DFT results

With HSE12s, we obtain for the (0001) surface of V4Mo [R-3m] (17.4 Å film) an electron work function of 3.9 eV.